Computed values

Q: What does transition-state theory on optB88-vdW//r2SCAN+rVV10 give for the reaction Mo(CO)6 → Mo(CO)5* + CO at a full inhibitor layer of ethanethiol (bound by EtSH + OH* → C2H5S* + H2O; 4.5 per nm²), less one molecule per cell, on amorphous Al2O3 with 7.2 OH/nm² (1.11 nm² supercell, gas pressure 10 Pa) (remark: not checked against measurements; one patch of a glass that a learned potential made; the slab has a lower form; with estimated vibrations)?
A: The log10 of the site-normalized net reaction rate in s⁻¹ at 150 °C, with competing channels neglected is -5.9, the log10 of the site-normalized net reaction rate in s⁻¹ at 250 °C, with competing channels neglected is -5.0 and the log10 of the site-normalized net reaction rate in s⁻¹ at 350 °C, with competing channels neglected is -4.3.

Q: What does transition-state theory on optB88-vdW//r2SCAN+rVV10 give for the reaction HfCp(NMe2)3 → Hf(C5H5)(NMe2)2* + NMe2* (HfCp(NMe2)3 = (cyclopentadienyl)tris(dimethylamido)hafnium) at a full inhibitor layer of butylphosphonic acid (bound by BuPO3H2 → PC4H10O3* + ½ H2; 5.4 per nm²) on clean W(110) surface (1.48 nm² supercell, gas pressure 10 Pa) (remark: not checked against measurements; a surface atom is drawn up, over an unknown barrier; from a constrained structure, not a true saddle; the final products' energy is unknown; with estimated vibrations)?
A: The log10 of the site-normalized net reaction rate in s⁻¹ at 150 °C, with competing channels neglected is -111.8, the log10 of the site-normalized net reaction rate in s⁻¹ at 250 °C, with competing channels neglected is -91.8 and the log10 of the site-normalized net reaction rate in s⁻¹ at 350 °C, with competing channels neglected is -78.2.

Q: What does transition-state theory on rev-vdW-DF2//r2SCAN+rVV10 give for the reaction O-H* + HfCl4 → O-HfCl3* + HCl on OH/NH-covered β-Si3N4(0001), with 6.0 OH nm⁻² and 6.0 NH nm⁻² (1.50 nm² supercell, gas pressure 10 Pa) (remark: this method missed its lab check on sticking probabilities; a lower path may exist; includes a surface proton's move; the slab has a lower form)?
A: The log10 of the site-normalized net reaction rate in s⁻¹ at 150 °C, with competing channels neglected is -5.7, the log10 of the site-normalized net reaction rate in s⁻¹ at 250 °C, with competing channels neglected is -4.3, the log10 of the site-normalized net reaction rate in s⁻¹ at 350 °C, with competing channels neglected is -3.8 and the log10 of the site-normalized net reaction rate in s⁻¹ at 450 °C, with competing channels neglected is -3.4.

Task: estimate the transition-state theory on rev-vdW-DF2//r2SCAN+rVV10 result for the reaction Hf(MeCp)2Me(OMe) → C14H19HfO* + H* (by C-H scission; Hf(MeCp)2Me(OMe) = methoxo(methyl)bis(methylcyclopentadienyl)hafnium) at a full inhibitor layer of 3-hexyne (bound by hexyne → C6H9* + ½ H2; 3.2 per nm²) on clean Ru(0001) surface (1.57 nm² supercell, gas pressure 10 Pa) (remark: not checked against measurements; a product has no bond to the surface, and might desorb; assumes that the H is carried off; with estimated vibrations).
Answer: log10 of the site-normalized net reaction rate in s⁻¹ at 150 °C, with competing channels neglected -21.2, log10 of the site-normalized net reaction rate in s⁻¹ at 250 °C, with competing channels neglected -18.0 and log10 of the site-normalized net reaction rate in s⁻¹ at 350 °C, with competing channels neglected -15.8

Task: estimate the transition-state theory on rev-vdW-DF2//r2SCAN+rVV10 result for the reaction O-[C5H13O2Si]* + MoOCl4 → O-MoOCl3* + [C5H13O2Si]Cl at a full inhibitor layer of trimethoxy(propyl)silane (bound by Si(nPr)(OMe)3 + H* → SiC5H13O2* + CH4O; 2.8 per nm²) on amorphous SiO2 with 4.1 OH/nm² (1.45 nm² supercell, gas pressure 10 Pa) (remark: not checked against measurements; one patch of a glass that a learned potential made; the slab has a lower form; with estimated vibrations).
Answer: log10 of the site-normalized net reaction rate in s⁻¹ at 250 °C, with competing channels neglected -16.0, log10 of the site-normalized net reaction rate in s⁻¹ at 400 °C, with competing channels neglected -12.6 and log10 of the site-normalized net reaction rate in s⁻¹ at 550 °C, with competing channels neglected -10.5

Q: What does transition-state theory on optB88-vdW//r2SCAN+rVV10 give for the reaction C3H9OSi* + H* → C3H10OSi at a full inhibitor layer of hexamethyldisilazane (bound by SiMe3(NHSiMe3) + H* → SiC3H9* + SiC3H11N; 2.5 per nm²) on amorphous HfO2 with 6.7 OH/nm² (A = 1.19 nm² per cell) (remark: r2SCAN+rVV10 missed its lab check on layers' densities and losses; one patch of a glass that a learned potential made)?
A: The log10 of the site-normalized net reaction rate in s⁻¹ at 150 °C, with competing channels neglected is -7.5, the log10 of the site-normalized net reaction rate in s⁻¹ at 250 °C, with competing channels neglected is -2.6, the log10 of the site-normalized net reaction rate in s⁻¹ at 350 °C, with competing channels neglected is 0.7 and the log10 of the site-normalized net reaction rate in s⁻¹ at 450 °C, with competing channels neglected is 3.0.

Task: estimate the transition-state theory on r2SCAN+rVV10 result for the reaction Si-H* + SiMe3(NMe2) → Si-SiMe3* + HNMe2 (SiMe3(NMe2) = (dimethylamino)trimethylsilane) on (OH + H)/Si(100)-(2×1) (1 OH and 1 H per dimer, all OH on the same side of the row) (1.18 nm² supercell, gas pressure 10 Pa) (remark: this method missed its lab check on sticking probabilities; with estimated vibrations).
Answer: log10 of the site-normalized net reaction rate in s⁻¹ at 150 °C, with competing channels neglected -12.2, log10 of the site-normalized net reaction rate in s⁻¹ at 250 °C, with competing channels neglected -10.4, log10 of the site-normalized net reaction rate in s⁻¹ at 350 °C, with competing channels neglected -9.1 and log10 of the site-normalized net reaction rate in s⁻¹ at 450 °C, with competing channels neglected -8.1

Task: estimate the transition-state theory on rev-vdW-DF2//r2SCAN+rVV10 result for the reaction Hf(NO3)4 → HfN4O12* (scission of its N-O bond) on clean Mo(110) surface (1.12 nm² supercell, gas pressure 10 Pa) (remark: this method missed its lab check on sticking probabilities; a lower, reacted state exists; an upper limit; no saddle was found; other bonds change too).
Answer: log10 of the site-normalized net reaction rate in s⁻¹ at 150 °C, with competing channels neglected 4.1, log10 of the site-normalized net reaction rate in s⁻¹ at 250 °C, with competing channels neglected 4.0, log10 of the site-normalized net reaction rate in s⁻¹ at 350 °C, with competing channels neglected 4.0 and log10 of the site-normalized net reaction rate in s⁻¹ at 450 °C, with competing channels neglected 4.0

Task: estimate the transition-state theory on r2SCAN+rVV10 result for the reaction [C4H9S]* + HfCpCl3 → Cl* + [C4H9S]Hf(C5H5)Cl2 (HfCpCl3 = trichloro(cyclopentadienyl)hafnium) at a full inhibitor layer of butanethiol (bound by BuSH → C4H9S* + ½ H2; 6.1 per nm²) on bare Cu(111) (1.48 nm² cell, gas at 10 Pa) (remark: not checked against measurements; a surface atom is drawn up, over an unknown barrier; an inhibitor lifts off the surface, over an unknown barrier; from a constrained structure, not a true saddle; the final products' energy is unknown; with estimated vibrations).
Answer: log10 of the site-normalized net reaction rate in s⁻¹ at 150 °C, with competing channels neglected -38.5, log10 of the site-normalized net reaction rate in s⁻¹ at 250 °C, with competing channels neglected -31.4 and log10 of the site-normalized net reaction rate in s⁻¹ at 350 °C, with competing channels neglected -26.5

Task: estimate the transition-state theory on r2SCAN+rVV10 result for the reaction O-H* + WF6 → O-WF5* + HF on TiN(111) terminated by a full O overlayer where the next N plane would sit, with one H per three O (0.93 nm² supercell, gas pressure 10 Pa) (remark: this method missed its lab check on sticking probabilities; crowded by its periodic images; the adsorbed molecule is an ion).
Answer: log10 of the site-normalized net reaction rate in s⁻¹ at 150 °C, with competing channels neglected 3.7, log10 of the site-normalized net reaction rate in s⁻¹ at 250 °C, with competing channels neglected 3.1, log10 of the site-normalized net reaction rate in s⁻¹ at 350 °C, with competing channels neglected 2.7 and log10 of the site-normalized net reaction rate in s⁻¹ at 450 °C, with competing channels neglected 2.4